Fm-3m HfC(100) on P6/mmm HfB2(10-11) was studied in r2SCAN+rVV10, where its interface separation energy equals 2.48 J/m², its shortest nearest-neighbor distance across the interface equals 1.67 Å and its V_CPD equals -0.235 eV.